DFT results

With Stillinger-Weber (force field), we obtain for wurtzite ZnSe (P63mc) a minimum optical phonon frequency ω_min at the Γ point (imaginary modes negative) of 77.06 cm-1. With MACE-MPA-0 (machine-learned potential), we obtain for VSi (Cmmm) (on the lattice of TiSi) a minimum optical phonon frequency ω_min at the Γ point (imaginary modes negative) of 90.70 cm-1. With DFT-PBEsol, we obtain for Zn2Hg3Mg3Se8 (Cmm2) a minimum optical phonon frequency ω_min at the Γ point (imaginary modes negative) of 20.73 cm-1. Calculations on NiK2O2 (I4/mmm) with DFT-PBEsol yield a minimum optical phonon frequency ω_min at the Γ point (imaginary modes negative) of 91.02 cm-1. With RPBE+D4, we obtain for wurtzite aluminum nitride (+2.4% shear strain between [0001] and [1-100]) a minimum optical phonon frequency ω_min at the Γ point (imaginary modes negative) of 233.3 cm-1 and an average high-frequency dielectric constant of 4.472. When unstrained AlN (P63mc) is measured, the electronic permittivity is 4.6. Calculations on RbCsF2 (P4/mmm) with PBE+D3 yield a minimum optical phonon frequency ω_min at the Γ point (imaginary modes negative) of 45.81 cm-1. With MACE-MPA-0 (machine-learned potential), we obtain for Al4In2PAs5 (Cm) a minimum optical phonon frequency ω_min at the Γ point (imaginary modes negative) of 52.71 cm-1. Calculations on InAl2AsBi2 (Cm) with PET-MAD-S 1.6 (machine-learned potential) yield a minimum optical phonon frequency ω_min at the Γ point (imaginary modes negative) of 41.55 cm-1.